First-principles data

- ordered Hf0.25Ti0.75WAs2 (No. 8): r²SCAN D(E) averaged from about 0.4 eV below to about 0.4 eV above EF 0.400 states/eV per atom, ΔE_mix vs. Pmc21 TiWAs2 and Pmc21 HfWAs2 5.514 meV atom⁻¹